hydroxylated α-cristobalite SiO2(101) (single silanols, 4.9 OH/nm²), reaction O-H* + Si2Cl6 + NH3 → O-Si(SiCl3)Cl2* + NH3·HCl (first ligand exchange; SiCl3 = trichlorosilyl), 1.63 nm² cell | HSE06-D3(BJ)//r²SCAN+rVV10 | theoretical gap of the thin slab with its surface states (before the step) 7.75 eV | highest occupied level of the slab (before the step, relative to vacuum) -9.20 eV | lowest unoccupied level of the slab (before the step, relative to vacuum) -1.44 eV
(2×1)-reconstructed Si(001) slab with the remaining surface sites capped by H atoms, reaction Ge2H5* + H* → GeH2* + GeH4(g) (elimination from an adsorbed fragment; the group's GeH3 leaves with the other site's H, and its Ge atom bonds to that site) at the two atoms of one dimer (Ge-Ge2H5 and Ge-H), 2.36 nm² cell | HSE06-D3(BJ)//r²SCAN+rVV10 (remark: its k-points omit Γ, so the gap may be too wide) | theoretical gap of the thin slab with its surface states (before the step) 2.42 eV | highest occupied level of the slab (before the step, relative to vacuum) -5.60 eV | lowest unoccupied level of the slab (before the step, relative to vacuum) -3.18 eV
Ge(110) with a monolayer of H (one on each outermost Ge atom), etch step (*Ge)(*GeH)2Ge• + FNO(g) → (*Ge)(*GeH)2GeF + NO(g) (the dangling bond taking F from FNO), 1.36 nm² cell | r²SCAN+rVV10 (remark: its k-points omit Γ, so the gap may be too wide) | theoretical gap of the thin slab with its surface states (before the step) 0.81 eV | theoretical gap of the thin slab with its surface states (after the step, with any gaseous product gone) 2.13 eV
dimerized silicon (100)-(2×1) with one Si–H bond per dimer atom, reaction Si-H* + SiH2(NHtBu)2 → Si-SiH2(NHtBu)* + tBuNH2 (ligand exchange on a hydrogen-ended surface), 1.18 nm² cell | HSE06-D3(BJ)//r²SCAN+rVV10 (remark: its k-points omit Γ, so the gap may be too wide) | theoretical gap of the thin slab with its surface states (before the step) 2.12 eV | highest occupied level of the slab (before the step, relative to vacuum) -5.50 eV | lowest unoccupied level of the slab (before the step, relative to vacuum) -3.38 eV | theoretical gap of the thin slab with its surface states (after the step, with any gaseous product gone) 2.13 eV | highest occupied level of the slab (after the step, with any gaseous product gone, relative to vacuum) -5.15 eV | lowest unoccupied level of the slab (after the step, with any gaseous product gone, relative to vacuum) -3.03 eV